DFT results

Formula  Space group  Method  Result
Hf6Ni16Ge7  Fm-3m  r²SCAN  atomic volume 13 Å3/atom
Sr5Cr3F19 (strontium chromium fluoride)  P1  r2SCAN+U  computed lowest direct bandgap 3.48 eV
Ba-Rh-Au compound Ba6RhAu3  P21/c  r²SCAN  DOS(EF) 0.65 per eV per atom
Ca2Pd3Si (calcium palladium silicide)  R-3m  HSE06  computed bandgap 0.0 eV
Sc2InGe2 (scandium indium germanide)  P4/mbm  r²SCAN  Ge–Ge nearest-neighbor distance 2.48 Å; shortest In–Ge bond length 2.80 Å; shortest Sc–Ge bond length 2.81 Å
Ta-Rh-Ir-Ga compound TaRhIrGa  I-4m2  r²SCAN  ρλ along the worst axis 72.6 ×10⁻¹⁶ Ω m²
Ba2PoO4  I4/mmm  r²SCAN  mean atoms-in-molecules (AIM) basin volume for Ba 25.6 Å3; mean atoms-in-molecules (AIM) basin volume for Po 14.8 Å3; mean atoms-in-molecules (AIM) basin volume for O 16.3 Å3
TlPuSn2Br8 (thallium plutonium tin bromide)  P-1  r2SCAN+U  number of electrons in occupied 6s states per Tl atom 2.0; band center ε_6s − E_VBM of occupied Tl states -3.69 eV; number of electrons in occupied 6p states per Tl atom 0.8; number of electrons in occupied 6d states per Pu atom 1.8; number of electrons in occupied 5f states per Pu atom 5.2; band center ε_5f − E_VBM of occupied Pu states -0.83 eV